When the etch step *Mg + *OH + HF(g) → *Mg-F + H2O(g) (HF turning OH into H2O; once the site has reacted with 1 HF) on pristine MgO(100) (1.41 nm² cell) is calculated with r²SCAN+rVV10, the zero-point correction to the adsorption energy before reaction is 0.07 eV and the zero-point correction to the reaction energy (from the separated reactants to the separated products) is 0.00 eV.